Computed values

| formula | space group | functional | result |
|---|---|---|---|
| monoclinic TlAuSnTe2 | #13 | r2SCAN+rVV10 | resistivity times mean free path along worst axis 488 ×10⁻¹⁶ Ω m² |
| monoclinic Mg7In2Ga2 | #12 | DFT (r2SCAN) | resistivity times mean free path along worst axis 18.1 ×10⁻¹⁶ Ω m² |
| trigonal CoAlOsO6 | #163 | r2SCAN+U | resistivity times mean free path along worst axis 738 ×10⁻¹⁶ Ω m²; spin polarisation of current -100 % |
| orthorhombic Y4PtCu3 | #25 | DFT (r2SCAN) | resistivity times mean free path along worst axis 29.9 ×10⁻¹⁶ Ω m² |
| monoclinic Y2Sc3Se6 | #12 | DFT (r2SCAN) | resistivity times mean free path along worst axis 21.1 ×10⁻¹⁶ Ω m² |
| Sc6Rh2Au | Immm | DFT (r2SCAN) | resistivity times mean free path along worst axis 46.9 ×10⁻¹⁶ Ω m² |
| orthorhombic LaYCu10 | #47 | DFT (r2SCAN) | resistivity times mean free path along worst axis 16.2 ×10⁻¹⁶ Ω m² |
| LiCaGa4 | P-6m2 | DFT (r2SCAN) | resistivity times mean free path along worst axis 19.1 ×10⁻¹⁶ Ω m² |
| orthorhombic CaAg2Al | #62 | DFT (r2SCAN) | resistivity times mean free path along worst axis 46.4 ×10⁻¹⁶ Ω m² |
| monoclinic Ca3NiGe3 | #12 | DFT (r2SCAN) | resistivity times mean free path along worst axis 50.5 ×10⁻¹⁶ Ω m² |
| BaAu3In | Cmcm | DFT (r2SCAN) | resistivity times mean free path along worst axis 34.8 ×10⁻¹⁶ Ω m² |
| tetragonal Hf4SiAs | #124 | DFT (r2SCAN) | resistivity times mean free path along worst axis 46.4 ×10⁻¹⁶ Ω m² |
| tetragonal CaIn5Al | #123 | DFT (r2SCAN) | resistivity times mean free path along worst axis 13.5 ×10⁻¹⁶ Ω m² |
| tetragonal SrAu9Al2 | #141 | DFT (r2SCAN) | resistivity times mean free path along worst axis 18.8 ×10⁻¹⁶ Ω m² |
| tetragonal Pd15Ga4Bi | #123 | DFT (r2SCAN) | resistivity times mean free path along worst axis 30.0 ×10⁻¹⁶ Ω m² |
| tetragonal Ag3Au4In | #139 | DFT (r2SCAN) | resistivity times mean free path along worst axis 15.6 ×10⁻¹⁶ Ω m² |
| orthorhombic LaRh6In5 | #65 | DFT (r2SCAN) | resistivity times mean free path along worst axis 30.6 ×10⁻¹⁶ Ω m² |
| hexagonal Y10Si3Sb3 | #189 | DFT (r2SCAN) | resistivity times mean free path along worst axis 31.2 ×10⁻¹⁶ Ω m² |
| monoclinic Ba3In4Sn2 | #12 | DFT (r2SCAN) | resistivity times mean free path along worst axis 89.4 ×10⁻¹⁶ Ω m² |
| orthorhombic Mg3InSn2 | #65 | DFT (r2SCAN) | resistivity times mean free path along worst axis 10.8 ×10⁻¹⁶ Ω m² |
| rhombohedral Sr3Ag7Ga2 | #166 | DFT (r2SCAN) | resistivity times mean free path along worst axis 21.1 ×10⁻¹⁶ Ω m² |
| rhombohedral Nb2Rh3In2 | #166 | DFT (r2SCAN) | resistivity times mean free path along worst axis 37.8 ×10⁻¹⁶ Ω m²; spin polarisation of current 21 % |
| rhombohedral Y4C2Te | #166 | r2SCAN+rVV10 | resistivity times mean free path along worst axis 157 ×10⁻¹⁶ Ω m²; spin polarisation of current 5 % |
| orthorhombic FeNi14Al | #38 | DFT (r2SCAN) | resistivity times mean free path along worst axis 13.1 ×10⁻¹⁶ Ω m²; spin polarisation of current 65 % |
| tetragonal Ca2AgZn4Si3 | #115 | DFT (r2SCAN) | resistivity times mean free path along worst axis 51.1 ×10⁻¹⁶ Ω m² |
| Tb3WB7 | Cmcm | DFT (r2SCAN) | resistivity times mean free path along worst axis 90.5 ×10⁻¹⁶ Ω m² |
| tetragonal ZrAsSe | #129 | DFT (r2SCAN) | resistivity times mean free path along worst axis 117 ×10⁻¹⁶ Ω m² |
| NbCo4Al5 | P4/mmm | DFT (r2SCAN) | resistivity times mean free path along worst axis 19.0 ×10⁻¹⁶ Ω m² |
| monoclinic Ti4N3 | #12 | DFT (r2SCAN) | resistivity times mean free path along worst axis 18.5 ×10⁻¹⁶ Ω m² |
| monoclinic Sc2Hf5Zr4 | #12 | DFT (r2SCAN) | resistivity times mean free path along worst axis 13.7 ×10⁻¹⁶ Ω m² |
| monoclinic Pt8Cu2Sn | #12 | DFT (r2SCAN) | resistivity times mean free path along worst axis 17.4 ×10⁻¹⁶ Ω m² |
| monoclinic Ca3Ni2Zn4 | #12 | DFT (r2SCAN) | resistivity times mean free path along worst axis 16.7 ×10⁻¹⁶ Ω m² |